crystal & system & functional & remark & shortest bond from adsorbate Si to surface W [Å] & shortest bond from adsorbate H to surface W [Å] & largest change in Si-H bond length on adsorption [Å] & largest change in Si-Cl bond length on adsorption [Å] \\
\hline
SiH3Cl adsorbate on the clean (110) surface of tungsten & molecularly adsorbed at 0.88 per nm² & r2SCAN+rVV10 & at best metastable, as a reacted form is lower in r2SCAN+rVV10 & 2.50 & 1.81 & 0.259 & -0.005 \\